Crystal; Symmetry; Case; Method; Remark; Result
Sr4RhTaO8; No. 65; at T = 300 K; r2SCAN meta-GGA; -; "cubic anharmonic force as a percentage of the harmonic force at classical thermal displacements 14; 4ph percentage of the scattering rate of heat-carrying modes 20; 100 × κC/(κP + κC) 15"
BaGdO2; R-3m; -; r2SCAN meta-GGA; -; "average on-site force constant of Ba 94 N/m; average on-site force constant of Gd 169 N/m; average on-site force constant of O 97 N/m"
SrB5O7F3; No. 36; -; r2SCAN meta-GGA; signs depend on the cell's orientation; "piezoelectric tensor component e15 0.06 C/m²; piezoelectric tensor component e24 0.03 C/m²; piezoelectric tensor component e31 -0.05 C/m²; piezoelectric tensor component e32 0.21 C/m²; piezoelectric tensor component e33 0.34 C/m²"
Ca4GeP4; P42/nmc; -; r2SCAN meta-GGA; -; "ε∞ 8.32; vibrational part of the static dielectric constant 8.06; refraction index 2.88; birefringence Δn 0.043; sub-gap reflectivity R 0.235; electronic polarizability αe 36.1 Å³ per formula unit"